Computed values

(Al, Mo) co-doped monoclinic Hf$_{0.5}$Zr$_{0.5}$O$_2$ (P21/c) with 12.5% Al and 6.25% Mo on the cation sites, stress-free, one quasi-random Hf13Zr13Al4Mo2O64 cell
functional: r2SCAN+rVV10
ρ: 7.385 g/cm³
effective polar phonon wavenumber: 317 cm⁻¹